Formula	Space group	System	Functional	Remark	E − E(C2/m order, 47% unlike pairs) [meV/atom]
iron cobalt silicide (FeCo3Si2)	Cm, monoclinic	Cm order with 53% unlike pairs	r²SCAN	doubtful	155.8